First-principles data

OH⁻ attack on Ge(SiH<sub>3</sub>)(OH)<sub>2</sub>–H (molecular model of SiGe) in water with rupture of the Ge–H bond, 1 M etchant, 3 more waters treated explicitly, associative channel | ωB97M-V/SMD//B3LYP-D4 (remark: this method missed its lab check; ωB97M-V's barriers for Ge and SiGe are far above those from measured etch rates) | Gibbs free energy of activation ΔG‡ at 25 °C for the greatest climb from the reactants or any previously reached minimum 86.9 kJ/mol | log10(k<sub>Eyring</sub>/s⁻¹) per bond at 25 °C with 1 mol/L etchant -2.4 | common logarithm of the per-bond second-order rate constant k<sub>2</sub> in L mol⁻¹ s⁻¹ (Eyring theory, 25 °C, infinite dilution) -2.4
F⁻ attack on Si(OH)<sub>3</sub>-OH with Si–O bond breaking in aqueous medium, 1 M etchant, 3 more waters treated explicitly, associative channel | ωB97M-V/C-PCM//B3LYP-D4 (remark: this method missed its lab check) | Gibbs free energy of activation ΔG‡ at 25 °C for the greatest climb from the reactants or any previously reached minimum 66.3 kJ/mol | log10(k<sub>Eyring</sub>/s⁻¹) per bond at 25 °C with 1 mol/L etchant 1.2
H<sub>3</sub>O⁺-assisted aqueous reaction of HF with the low-k SiOCH model cluster Si(CH<sub>3</sub>)(OH)<sub>2</sub>-OSiH<sub>3</sub> that breaks the Si–O bond, 3 additional explicit water molecules, 1 M preassociated etchant, alternative associative pathway, not the lowest path found | DLPNO-CCSD(T)/CBS//B3LYP-D4 plus ωB97M-V/SMD solvation (remark: this method missed its lab check) | Gibbs free energy of activation ΔG‡ at 25 °C for the greatest climb from the reactants or any previously reached minimum 71.8 kJ/mol
aqueous Si-O scission with NH<sub>2</sub>O⁻ as the etching species (Si(OH)<sub>2</sub>F-OSi(OH)<sub>3</sub> cluster for SiO<sub>2</sub>), 1 M etchant, 3 more waters treated explicitly, associative channel | r2SCAN-D4/SMD//B3LYP-D4 (remark: this method missed its lab check) | Gibbs free energy of activation ΔG‡ at 25 °C for the greatest climb from the reactants or any previously reached minimum 64.3 kJ/mol | log10(k<sub>Eyring</sub>/s⁻¹) per bond at 25 °C with 1 mol/L etchant 1.5
aqueous-phase HF attack that cleaves the Ti–O bond of the Ti-silicate model cluster Ti(OH)<sub>3</sub>-OSi(OH)<sub>3</sub>, 3 additional explicit water molecules, 1 M etchant, pathway in which the metal first binds the incoming group | r2SCAN-D4/SMD//B3LYP-D4 (remark: this method missed its lab check; the metal has fewer neighbors than in many solids, so may react far more easily than its film; the metal may hold too few waters; ωB97M-V's barriers on metals are below measured ones; forms with a further bridge, which can be much lower, were left out) | Gibbs free energy of activation ΔG‡ at 25 °C for the greatest climb from the reactants or any previously reached minimum 34.8 kJ/mol | log10(k<sub>Eyring</sub>/s⁻¹) per bond at 25 °C with 1 mol/L etchant 6.7
aqueous reaction [B(OH)<sub>3</sub>-OH]⁻ + HF (B-O bond cleavage), microsolvated by 3 additional H2O, c(etchant) = 1 mol/L, dissociative path | ωB97M-V/SMD//B3LYP-D4 (remark: this method missed its lab check) | Gibbs free energy of activation ΔG‡ at 25 °C for the greatest climb from the reactants or any previously reached minimum 25.4 kJ/mol | log10(k<sub>Eyring</sub>/s⁻¹) per bond at 25 °C with 1 mol/L etchant 8.3
cleavage by aqueous OH⁻ of the Si–O bond in the PSG cluster model SiF<sub>3</sub>-OPO(OH)<sub>2</sub>, 1 M etchant, 3 more waters treated explicitly, associative channel | ωB97M-V/SMD//B3LYP-D4 (remark: this method missed its lab check) | Gibbs free energy of activation ΔG‡ at 25 °C for the greatest climb from the reactants or any previously reached minimum 28.3 kJ/mol | log10(k<sub>Eyring</sub>/s⁻¹) per bond at 25 °C with 1 mol/L etchant 7.8
aqueous cleavage of the Si-Si bond of Si(SiH3)(CH3)(OH)-SiH3 (a cluster model of silicon with carbon) by HF, 3 additional explicit H₂O, etchant at 1 mol L⁻¹, alternative pathway (direct, no adduct) rather than the lowest found | ωB97M-V/C-PCM//B3LYP-D4 (remark: this method missed its lab check) | Gibbs free energy of activation ΔG‡ at 25 °C for the greatest climb from the reactants or any previously reached minimum 102.1 kJ/mol
Si–O bond cleavage in the silicon oxynitride cluster model Si(NH<sub>2</sub>)(OH)<sub>2</sub>-OSiH<sub>3</sub> by HF in aqueous solution, 1 M etchant, 3 more waters treated explicitly, associative channel | r2SCAN-D4/SMD//B3LYP-D4 (remark: this method missed its lab check; probably overstates the barrier, as another protonated group would leave first) | Gibbs free energy of activation ΔG‡ at 25 °C for the greatest climb from the reactants or any previously reached minimum 63.4 kJ/mol | log10(k<sub>Eyring</sub>/s⁻¹) per bond at 25 °C with 1 mol/L etchant 1.7
the aqueous cleavage of the B-O bond of B(OH)2-OB(OH)2 (a cluster model of B2O3) by acid hydrolysis with H3O⁺, 3 further explicit waters, etchant at 1 mol/L, an alternative to the lowest path found, associative path | r2SCAN-D4/SMD//B3LYP-D4 (remark: this method missed its lab check; probably too high, as the hydronium must stay beside the bond) | Gibbs free energy of activation ΔG‡ at 25 °C for the greatest climb from the reactants or any previously reached minimum 64.7 kJ/mol
HF-assisted hydrolysis of the Si-F bond of SiH(SiH<sub>3</sub>)<sub>2</sub>-F (cluster model of halogen-etched Si) in water, adduct-free direct pathway, 1 M etchant, 3 added explicit waters | PBE0-D3(BJ)/SMD//B3LYP-D4 (remark: this method missed its lab check) | Gibbs free energy of activation ΔG‡ at 25 °C for the greatest climb from the reactants or any previously reached minimum 66.4 kJ/mol | log10(k<sub>Eyring</sub>/s⁻¹) per bond at 25 °C with 1 mol/L etchant 1.2
Si-O bond hydrolysis (Al silicate cluster: Si(OH)<sub>3</sub>-OAl(OH)<sub>2</sub>(H<sub>2</sub>O), acid: H<sub>3</sub>O⁺, solvent: water), 3 additional explicit H₂O, etchant at 1 mol L⁻¹, alternative pathway (associative) rather than the lowest found | LC-ωPBE-D3(BJ)/SMD//B3LYP-D4 (remark: this method missed its lab check; the metal has fewer neighbors than in many solids, so may react far more easily than its film; the metal may hold too few waters; forms with a further bridge, which can be much lower, were left out) | Gibbs free energy of activation ΔG‡ at 25 °C for the greatest climb from the reactants or any previously reached minimum 79.3 kJ/mol
aqueous cleavage of the Si-O bond of C6H18O3Si3 (SMILES C[Si]1(C)O[Si](C)(C)[O:2][Si:1](C)(C)O1, between its mapped atoms) by water, direct mechanism in pure water, no adduct, 3 extra explicit H2O | r2SCAN-D4/SMD//B3LYP-D4 (remark: this method missed its lab check) | Gibbs free energy of activation ΔG‡ at 25 °C for the greatest climb from the reactants or any previously reached minimum 129.1 kJ/mol | log10 k (Eyring, per bond, k in s⁻¹, 25 °C, pure water) -9.8
H<sub>3</sub>PO<sub>4</sub>-assisted hydrolysis of the Si–Si bond in the silicon cluster model SiH<sub>2</sub>(SiH<sub>3</sub>)-SiH<sub>3</sub> in aqueous solution, adduct-free direct pathway, 1 M etchant, 3 added explicit waters | r2SCAN-D4/SMD//B3LYP-D4 (remark: this method missed its lab check) | Gibbs free energy of activation ΔG‡ at 25 °C for the greatest climb from the reactants or any previously reached minimum 139.7 kJ/mol | log10(k<sub>Eyring</sub>/s⁻¹) per bond at 25 °C with 1 mol/L etchant -11.7
the aqueous cleavage of the Si-O bond of Si(OH)3-OSiH3 (a cluster model of SiO2) by OH⁻, no further explicit waters, etchant at 1 mol/L, associative path | ωB97M-V/SMD//B3LYP-D4 (remark: this method missed its lab check; with so few waters the separated reactants lie too high, so the etchant seems too reactive) | Gibbs free energy of activation ΔG‡ at 25 °C for the greatest climb from the reactants or any previously reached minimum 52.8 kJ/mol | log10(k<sub>Eyring</sub>/s⁻¹) per bond at 25 °C with 1 mol/L etchant 3.5
the aqueous cleavage of the Ge-H bond of Ge(OH)3-H by HF, 3 further explicit waters, etchant at 1 mol/L, an alternative to the lowest path found, associative path | r2SCAN-D4/SMD//B3LYP-D4 (remark: this method missed its lab check; ωB97M-V's barriers for Ge and SiGe are far above those from measured etch rates) | Gibbs free energy of activation ΔG‡ at 25 °C for the greatest climb from the reactants or any previously reached minimum 102.7 kJ/mol
aqueous acid attack by H<sub>3</sub>O⁺ on cluster-modeled SiO<sub>2</sub> (Si(OH)<sub>3</sub>-OSi(OH)<sub>3</sub>) with hydrolytic Si-O bond rupture, no further explicit waters, etchant at 1 mol/L, associative path | ωB97M-V/C-PCM//B3LYP-D4 (remark: this method missed its lab check; with so few waters the separated reactants lie too high, so the etchant seems too reactive) | Gibbs free energy of activation ΔG‡ at 25 °C for the greatest climb from the reactants or any previously reached minimum 78.4 kJ/mol | log10(k<sub>Eyring</sub>/s⁻¹) per bond at 25 °C with 1 mol/L etchant -0.9
neutral hydrolysis of the Si-N bond in the silicon oxynitride cluster model Si(OSiH<sub>3</sub>)<sub>2</sub>(NH<sub>2</sub>)-NHSiH<sub>3</sub> in water, 3 additional explicit water molecules, pure water, associative pathway, not the lowest one found | PBE0-D3(BJ)/SMD//B3LYP-D4 (remark: this method missed its lab check; ωB97M-V's Si-N barriers are far below those from measured etch rates) | Gibbs free energy of activation ΔG‡ at 25 °C for the greatest climb from the reactants or any previously reached minimum 77.7 kJ/mol
aqueous acid attack by H<sub>3</sub>O⁺ on cluster-modeled Al<sub>2</sub>O<sub>3</sub> (Al(OH)<sub>2</sub>(H<sub>2</sub>O)-OAl(OH)<sub>2</sub>(H<sub>2</sub>O)) with hydrolytic Al-O bond rupture, extra explicit H2O: 3, etchant: 1 mol/L, reaction type: hydrolysis | r2SCAN-D4/SMD//B3LYP-D4 (remark: this method missed its lab check; the metal has fewer neighbors than in many solids, so may react far more easily than its film; the metal may hold too few waters; ωB97M-V's barriers on metals are below measured ones; forms with a further bridge, which can be much lower, were left out) | Gibbs free energy of activation ΔG‡ at 25 °C for the greatest climb from the reactants or any previously reached minimum 47.7 kJ/mol | log10(k<sub>Eyring</sub>/s⁻¹) per bond at 25 °C with 1 mol/L etchant 4.4
the aqueous cleavage of the Si-O bond of SiH2(OH)-OSiH3 (a cluster model of hydrogen silsesquioxane) by H3PO4, 3 further explicit waters, etchant at 1 mol/L, associative path | ωB97M-V/SMD//B3LYP-D4 (remark: this method missed its lab check) | Gibbs free energy of activation ΔG‡ at 25 °C for the greatest climb from the reactants or any previously reached minimum 63.6 kJ/mol | log10(k<sub>Eyring</sub>/s⁻¹) per bond at 25 °C with 1 mol/L etchant 1.6 | common logarithm of the per-bond second-order rate constant k<sub>2</sub> in L mol⁻¹ s⁻¹ (Eyring theory, 25 °C, infinite dilution) 1.6
aqueous-phase HF attack cleaving the Ge–N linkage of the Ge(OH)<sub>3</sub>-NHGe(OH)<sub>3</sub> cluster representing an oxidized germanium nitride surface, 1 M etchant, 3 more waters treated explicitly, associative channel | LC-ωPBE-D3(BJ)/SMD//B3LYP-D4 (remark: this method missed its lab check) | Gibbs free energy of activation ΔG‡ at 25 °C for the greatest climb from the reactants or any previously reached minimum 29.6 kJ/mol | log10(k<sub>Eyring</sub>/s⁻¹) per bond at 25 °C with 1 mol/L etchant 7.6
aqueous oxidation of the Si-Si bond of Si(OH)3-SiH2BH3⁻ (a cluster model of boron-doped silicon) by H2O2, 3 extra explicit H2O, [etchant] = 1 M, one-step oxidation, not the lowest path found | r2SCAN-D4/SMD//B3LYP-D4 (remark: this method missed its lab check) | Gibbs free energy of activation ΔG‡ at 25 °C for the greatest climb from the reactants or any previously reached minimum 65.2 kJ/mol
H<sub>3</sub>O⁺-promoted acid hydrolysis of the Si-F bond of the halogen-etched Si model cluster Si(SiH<sub>3</sub>)<sub>3</sub>-F in water, adduct-free direct pathway, 1 M etchant, 3 added explicit waters | LC-ωPBE-D3(BJ)/SMD//B3LYP-D4 (remark: this method missed its lab check; a structure keeps a stray imaginary mode; rough, as its top isn't a saddle; probably too high, as the hydronium must stay beside the bond) | Gibbs free energy of activation ΔG‡ at 25 °C for the greatest climb from the reactants or any previously reached minimum 87.8 kJ/mol | log10(k<sub>Eyring</sub>/s⁻¹) per bond at 25 °C with 1 mol/L etchant -2.6
aqueous oxidation of the Si-H bond of Si(SiH3)(NH2)(OH)-H (a cluster model of silicon with nitrogen) by H2O2, reactants plus 3 explicit H2O, etchant conc. 1 M, multistep oxidative route | ωB97M-V/C-PCM//B3LYP-D4 (remark: this method missed its lab check; probably overstates the barrier, as another protonated group would leave first; probably too high, as this functional overestimates saddles with a long O-O bond) | Gibbs free energy of activation ΔG‡ at 25 °C for the greatest climb from the reactants or any previously reached minimum 92.3 kJ/mol | log10(k<sub>Eyring</sub>/s⁻¹) per bond at 25 °C with 1 mol/L etchant -3.4